Simulation summary

* amorphous SiO2 with a methylated surface, used as a model of SiOCH, having 2.8 Si-CH3 and 1.4 OH per square nanometer, RuO4 adsorbed on a full inhibitor layer of HCOOH (bound by HCOOH + OH* → CHO2* + H2O; 1.4 per nm²), cell footprint 1.45 nm²: r2SCAN+rVV10 (remark: one patch of a glass that a learned potential made; the slab may have a lower form) shortest distance from the molecule's O to an inhibitor's C 2.83 Å, height of the precursor's Ru above the undisturbed layer's top heavy atom -1.9 Å, net Bader charge of the adsorbed molecule -0.04 e